DFT results

Nb/θ-TaN(0001) (single adatom, clean Ta-terminated surface) by transition-state theory on rev-vdW-DF2 (remark: the same calculation in r2SCAN+rVV10 missed its lab check on barriers; only a scale, as the barrier is under 3 kT) → jump rate per path along the easiest diffusion direction at 400 °C 1.4e+11 s⁻¹
single Ni adatom on monolayer MoS2 by transition-state theory on rev-vdW-DF2 with r2SCAN+rVV10's prefactor (remark: the same calculation in r2SCAN+rVV10 missed its lab check on barriers) → jump rate per path along the easiest diffusion direction at 25 °C 0.054 s⁻¹, jump rate per path along the easiest diffusion direction at 100 °C 35 s⁻¹, jump rate per path along the easiest diffusion direction at 250 °C 56000 s⁻¹, jump rate per path along the easiest diffusion direction at 400 °C 3.4e+06 s⁻¹
single silver atom on the (111) face of iridium by transition-state theory on RPBE with r2SCAN+rVV10's prefactor (remark: the same calculation in r2SCAN+rVV10 missed its lab check on barriers) → jump rate per path along the easiest diffusion direction at 25 °C 4.7e+10 s⁻¹
single Mo adatom on the Ru_0.75Sn_0.25 top layer of Ru(0001) by transition-state theory on PBEsol (remark: not checked against measurements; the added element's arrangement is assumed) → jump rate per path along the easiest diffusion direction at 25 °C 1.2e-16 s⁻¹, jump rate per path along the easiest diffusion direction at 100 °C 6.3e-11 s⁻¹, jump rate per path along the easiest diffusion direction at 250 °C 0.00020 s⁻¹, jump rate per path along the easiest diffusion direction at 400 °C 0.82 s⁻¹